- LaZnGa3 in I4mm: r²SCAN formation enthalpy -0.59 eV/atom